Calculated properties

rhombohedral In$_2$Al$_3$P$_5$ (R-3m, rhombohedral) by MACE-MPA-0 (machine-learned potential) -> formation energy from the elements -0.20 eV atom⁻¹
rhombohedral Ga$_2$Al$_5$As$_5$Sb$_2$ (R3m, rhombohedral) by r²SCAN -> formation energy from the elements -0.48 eV atom⁻¹
BaSrSn (P4/nmm) by r²SCAN -> formation energy from the elements -0.75 eV atom⁻¹
tetragonal Ta$_3$W$_2$ (I4/mmm, tetragonal) by r²SCAN -> formation energy from the elements -0.08 eV atom⁻¹
tetragonal Bi$_2$GeS (I-42d, tetragonal) by HSE06 -> formation energy from the elements 0.29 eV atom⁻¹
trigonal Zr$_5$TiN$_6$ (P-3m1, trigonal) by rMS-RPBEl -> formation energy from the elements -1.61 eV atom⁻¹
tetragonal NiIn$_4$Cu$_2$ (I4/mmm, tetragonal) by vdW-DF-cx (remark: doubtful: it includes the strain energy of another functional's geometry) -> formation energy from the elements 0.03 eV atom⁻¹
monoclinic CdZn$_3$W$_4$S$_{16}$ (P2, monoclinic) by mBEEF (remark: doubtful: it includes the strain energy of another functional's geometry) -> formation energy from the elements -0.30 eV atom⁻¹
monoclinic Li$_2$MgSnSe$_4$ (P2/m, monoclinic) by r²SCAN+SOC (remark: doubtful: it includes the strain energy of another functional's geometry) -> formation energy from the elements -1.05 eV atom⁻¹
rhombohedral CuGeAsS (R3m, rhombohedral) by HSE06 -> formation energy from the elements -0.29 eV atom⁻¹
hexagonal TaNi$_2$ (P6/mmm, hexagonal) by LDA -> formation energy from the elements -0.20 eV atom⁻¹
trigonal Nb$_3$Ta$_2$Mo$_4$ (P-3m1, trigonal) by HSE06 (remark: doubtful: it includes the strain energy of another functional's geometry) -> formation energy from the elements -0.17 eV atom⁻¹
cubic Cu$_3$VS$_4$ (P-43m, cubic) by r²SCAN -> formation energy from the elements -0.63 eV atom⁻¹
ScB3N4 (Pm) by LDA (remark: doubtful: it includes the strain energy of another functional's geometry) -> formation energy from the elements -1.51 eV atom⁻¹
tetragonal ZrAuAg$_2$ (I-4m2, tetragonal) by r²SCAN -> formation energy from the elements -0.22 eV atom⁻¹
monoclinic AlInSSe$_2$ (Cc, monoclinic) by PET-OMat-S (machine-learned potential) -> formation energy from the elements -0.72 eV atom⁻¹